DFT results

At the PBEsol ΔSCF on r2SCAN+rVV10 geometries level, a surface Ru atom (bonded to H and 9 Ru, and to C of the adsorbate; 0.1 Å above the adsorbate-free surface's top heavy atom) beside reacted HCOOH (split into CHO2 (on Ru) and H (on Ru)) on bare Ru(0001) (coverage 0.99 per nm²) (remark: other products may be lower) shows a Ru 3d5/2 BE (vs. E$_F$, one-point calibration to experiment) of 279.83 eV and a Ru 3d5/2 chemical shift referenced to the substrate's own Ru 3d5/2 line of -0.16 eV.
At the B2GP-PLYP-D3(BJ)//ωB97X-D3(BJ) level, the gas-phase ion-pair formation e⁻ + Zr(NMe2)(OH)2 → Zr(OH)2⁺ + NMe2⁻ + e⁻ (remark: not checked against measurements) shows a thermochemical threshold at 0 K of 9.79 eV.